{"compound": "Ti3VAl2C2", "space_group": "P3m1", "system": "+2% (0001) biaxial strain, out-of-plane dimension fixed", "method": "MACE-MPA-0 (machine-learned potential)", "strain energy [meV per atom]": 11.74, "mean in-plane stress (negative in compression) [GPa]": 6.674}
{"compound": "MgZnO2", "space_group": "P3m1", "system": "biaxially strained by -1% in the (0001) plane", "method": "PBE", "strain energy [meV per atom]": 1.681, "mean in-plane stress (negative in compression) [GPa]": -2.077}
{"compound": "TiHfCN", "space_group": "Cm", "system": "uniaxial strain ∥ [010]: -0.75%", "method": "PET-OMAD-S (machine-learned potential)", "strain energy [meV per atom]": 0.759, "axial stress under uniaxial loading (tensile positive) [GPa]": -3.052}
{"compound": "Sr2ZrTiO6", "space_group": "I4/m", "system": "biaxially strained by +1.5% in the (110) plane", "method": "PET-OMat-S (machine-learned potential)", "strain energy [meV per atom]": 6.056, "mean in-plane stress (negative in compression) [GPa]": 4.779}
{"compound": "pyrophanite (manganese metatitanate)", "system": "[1-100]–[11-20] shear strain: +3.38%", "method": "PET-OMat-S (machine-learned potential)", "strain energy [meV per atom]": 2.853, "shear stress [GPa]": 2.375}
{"compound": "indium monoiodide", "space_group": "Cmcm", "system": "uniaxial strain ∥ [010]: -0.8%", "method": "PBEsol", "strain energy [meV per atom]": 0.248, "axial stress under uniaxial loading (tensile positive) [GPa]": -0.284}
{"compound": "Si7C", "space_group": "P3m1", "system": "[11-20] axis strained by +1.6%, remaining dimensions unchanged", "method": "PW91", "remark": "doubtful: it includes the strain energy of another functional's geometry", "strain energy [meV per atom]": 1.868}
{"compound": "magnesium monosulfide", "space_group": "P63mc", "system": "biaxially strained by +1.2% in the (0001) plane", "method": "LDA", "strain energy [meV per atom]": 1.920, "mean in-plane stress (negative in compression) [GPa]": 1.167}
{"compound": "SiGe", "space_group": "P3m1", "system": "-1.5% biaxial strain in the (11-20) plane", "method": "MACE-MPA-0 (machine-learned potential)", "strain energy [meV per atom]": 5.048, "mean in-plane stress (negative in compression) [GPa]": -2.521}
{"compound": "NiAs-type CrSb", "space_group": "P63/mmc", "system": "+1.2% biaxial strain in the (10-10) plane", "method": "PET-OMat-S (machine-learned potential)", "strain energy [meV per atom]": 2.204, "mean in-plane stress (negative in compression) [GPa]": 1.444}
{"compound": "Sr2CuO4", "space_group": "I4/mmm", "system": "uniaxial strain ∥ [001]: +3%", "method": "LDA", "strain energy [meV per atom]": 6.800, "axial stress under uniaxial loading (tensile positive) [GPa]": 5.690}
{"compound": "CuAu-ordered GaAlN2", "space_group": "P-4m2", "system": "-1% uniaxial strain along [001]", "method": "PET-OMat-S (machine-learned potential)", "strain energy [meV per atom]": 0.608, "axial stress under uniaxial loading (tensile positive) [GPa]": -1.753}